DFT results

When Na2RbSe4Ta (I-42m) (external pressure of 4 GPa) is calculated with optB88-vdW, the volume is 27.5 Å³ per atom. When AuBaSn (P63/mmc) ((11-20) plane strained biaxially by +1.5%) is calculated with r2SCAN+SOC, the density of states within about 0.2 eV of the Fermi level is 0.909 states/eV per atom, the energy relative to the unstrained cell is 2.335 meV/atom and the mean in-plane stress, positive in tension is 0.774 GPa. We ran HSE06 on AgIn4Ni (P4/mmm) and found that its density of states within about 0.2 eV of the Fermi level is 0.291 states/eV per atom. When GeSiSn (P-3m1) ((0001) plane strained biaxially by +4.5%) is calculated with PET-OMAD-S (machine-learned potential), the energy relative to the unstrained cell is 35.34 meV/atom and the mean in-plane stress, positive in tension is 4.629 GPa.